Simulation summary

Compound	System	Method	Remark	Result
β-Si₃N₄(0001) surface with 6.0 NH₂/nm² and 6.0 NH/nm²	reaction N-H* + N-Si(NH2)3* → (N)2Si(NH2)2* + NH3 (condensation; following N-H* + SiCl4 → N-SiCl3* + HCl and then N-SiCl3* + NH3 → N-SiCl2(NH2)* + HCl and then N-SiCl2(NH2)* + NH3 → N-SiCl(NH2)2* + HCl and then N-SiCl(NH2)2* + NH3 → N-Si(NH2)3* + HCl; the grafted Si is bonded to one NH of the surface), 1.50 nm² cell	r2SCAN+rVV10	not checked against measurements; includes a rearrangement after desorption; the by-product is still bonded	energy change on desorption of the product molecule (adsorbed → gas) -1.14 eV
α-quartz SiO2(10-10) with 7.6 vicinal silanols per nm²	etch step (*O)3Si(OH) + HF(g) + HF(g) → (*O)2SiF(OH) + *OH + HF(g) (HF breaking the Si-O back bond, with a second HF as the proton's relay), 1.31 nm² cell	RPBE//r2SCAN+rVV10	not checked against measurements; a better way to the gas may need less	energy required to desorb the volatile reaction product 0.46 eV
Si(100)-(2×1) slab fully H-capped at the dimers, one H per dimer atom	etch step (*Si)SiBr3 + Br(g) → *Si• + SiBr4(g) (Br• breaking the last Si-Si back bond; once the site has reacted with 2 HBr), 1.18 nm² cell	rev-vdW-DF2//r2SCAN+rVV10	not checked against measurements; the path was followed in a higher electronic state	energy of the desorbed gaseous product relative to its adsorbed state 0.42 eV
Ge(110), with one H on each top Ge atom	etch step (*Ge)(*GeH)2Ge• + Br2(g) → (*Ge)(*GeH)2GeBr + Br(g) (the dangling bond taking Br from Br2), 1.36 nm² cell	RPBE//r2SCAN+rVV10	not checked against measurements	energy required to desorb the volatile reaction product 0.46 eV
H-terminated Si₀.₅Ge₀.₅(100)-(2×1) with one H per dimer atom	etch step (*Ge)2(*SiH)Ge• + Br2(g) → (*Ge)2(*SiH)GeBr + Br(g) (the dangling bond taking Br from Br2), 1.22 nm² cell	rev-vdW-DF2//r2SCAN+rVV10	not checked against measurements; one random arrangement of the alloy; other bonds change too; the by-product is still bonded	energy required to desorb the volatile reaction product 1.30 eV
a-Si₂N₂O with coverages of 1.7 nm⁻² for NH₂, 3.4 nm⁻² for OH and 3.4 nm⁻² for NH	etch step (*O)2Si(OH)2 + H2O(g) + H2O(g) → (*O)Si(OH)3 + *OH + H2O(g) (H2O breaking the Si-O back bond, with a second H2O as the proton's relay; once the site has reacted with 1 H2O), at the Si that starts bonded to O at 1.61, O at 1.62, O at 1.64 and O at 1.65 Å, whose 1.65 Å bond breaks, 1.18 nm² cell	rev-vdW-DF2//r2SCAN+rVV10	not checked against measurements; a better way to the gas may need less; its edge-sharing tetrahedra may be unusually reactive; one patch of a glass that a learned potential made; one site of one small amorphous model; the reference surface relaxed to a lower form; the surface is metastable, as it has a lower form	energy required to desorb the volatile reaction product 0.43 eV